Calculated properties

We ran r2SCAN on SiO2 (P42/mnm) (rutile-type structure, in tension along [001], other stresses relaxed) (remark: past the first instability in r2SCAN) and found that its separation of the silicon–oxygen neighbours most extended by the load at 32.5% applied tensile strain is 2.114 Å.